First-principles data

yttrium selenide fluoride (P-6m2, hexagonal) (temperature: 300, bands: hse06, carriers: holes, doping: 19) was studied in perturbation theory (r2SCAN), where its clamped-ion permittivity ε∞ used for AMSET transport calculations equals 5.9.
CdZnGe2O6 (R3) (temperature: 300, carriers: electrons, doping: 19) was studied in r2SCAN, where its clamped-ion permittivity ε∞ used for AMSET transport calculations equals 4.1, its ε_static as supplied to AMSET equals 14.3, its effective polar-optical-phonon (POP) energy equals 61 meV and its P-wave modulus (AMSET input) equals 237 GPa.
Within perturbation theory (r2SCAN), the lutetium copper telluride LuCuTe2 (P3m1, trigonal) (temperature: 600, bands: hse06, carriers: electrons, doping: 20) is found to have a clamped-ion permittivity ε∞ used for AMSET transport calculations of 10.6.
Within perturbation theory (r2SCAN), La2SbH3 (P-3m1, trigonal) (temperature: 300, bands: hse06, carriers: holes, doping: 19) is found to have a clamped-ion permittivity ε∞ used for AMSET transport calculations of 11.3.